DFT results

- C10H13Cl3N4Ni (space group Cc): r2SCAN+rVV10 net magnetization 0.069 T
- Rh3Y2Ge5 (space group Ibam): r2SCAN meta-GGA electronic density of states at the Fermi level N(EF) 0.46 per eV per atom
- PdCoSb2 (space group P-3m1): r2SCAN meta-GGA modulus of rigidity 51.8 GPa, modulus of elasticity 135 GPa, Poisson ratio 0.31, theoretical density 9.16 g cm⁻³, K 117 GPa, universal anisotropy 0.25
- EuHfP2O8 (space group C2/m): r2SCAN meta-GGA EFG tensor eigenvalue Vzz for Eu -12.8 ×10²¹ V/m², ηQ(Eu) 0.80, Eu quadrupolar coupling constant CQ (absolute value) 278 MHz, highest zero-field quadrupole resonance frequency of the Eu nuclei 76.1 MHz, EFG tensor eigenvalue Vzz for Hf -19.4 ×10²¹ V/m², ηQ(Hf) 0.35
- PrAl3(BO3)4 (space group C2/c): r2SCAN meta-GGA cell volume per atom 9.3 Å3/atom
- SrMn2AsP (space group I4mm): r2SCAN meta-GGA nearest-neighbour Mn–P distance 2.43 angstrom, nearest-neighbour Mn–As distance 2.53 angstrom, nearest-neighbour Sr–P distance 3.34 angstrom
- CuBaTe2Se4 (space group I-42m): r2SCAN+rVV10 bandwidth of hyperbolic dispersion 0.21 eV, mean imaginary part of the interband dielectric function from 800 to 2500 nm 19
- InAlB2O6 (space group R-3): r2SCAN meta-GGA in-plane (ab) electron effective mass 0.57 m₀, effective electron mass in the c direction 0.89 m₀
- lead thiohypodiphosphate (Pb2P2S6) (space group P2_1/c): r2SCAN meta-GGA density-of-states mass of conduction electrons 1.8 m₀, effective density of states at the conduction band edge at 300 K 6.2e+19 cm⁻³, gap to the next-higher conduction band 0.07 eV, mh 2.0 m₀, density of states effective mass of holes 5.3 m₀, valence band effective density of states Nv at 300 K 3.1e+20 cm⁻³
- Sr4Bi2O (space group P21/m): r2SCAN shifted to the HSE06 gap + SOC refractive index (589 nm, 13° from c) 3.29, principal refractive index at 589 nm (34° from a) 3.45, refractive index along the b axis at 589 nm 3.60
- C12H12N10NiO4S2 (space group P-1): r2SCAN+rVV10 elastic constant C11 23.4 GPa, elastic constant C12 12.5 GPa, elastic constant C13 13.7 GPa, elastic constant C22 30.8 GPa, elastic constant C23 15.5 GPa, elastic constant C33 34.6 GPa
- Sr2CuSbP (space group Cmc21): r2SCAN+rVV10 nearest-neighbour Cu–P distance 2.25 angstrom, nearest-neighbour Cu–Sb distance 2.57 angstrom, nearest-neighbour Sr–P distance 3.03 angstrom
- Sn2SrF11 (space group Cmmm): r2SCAN meta-GGA valence band effective density of states Nv at 300 K 3e+20 cm⁻³, valence-band separation Ev1 − Ev2 within the VBM spin channel 0.00 eV, energy offset to the valence-band maximum of the other spin channel 0.00 eV
- MgMn8Si10O30 (space group P1): r2SCAN+U nearest-neighbour Si–O distance 1.58 angstrom, nearest-neighbour Mn–O distance 1.82 angstrom, nearest-neighbour Mg–O distance 2.04 angstrom
- Cu3LaS3 (space group R-3): r2SCAN shifted to the HSE06 gap ordinary-ray index of refraction at a wavelength of 589 nm 3.13, refractive index along the c axis at 589 nm 3.43
- HfCoZn3 (space group P21/m): r2SCAN meta-GGA modulus of rigidity 37.2 GPa, modulus of elasticity 101 GPa, Poisson ratio 0.36, theoretical density 9.76 g cm⁻³, K 120 GPa, universal anisotropy 5.3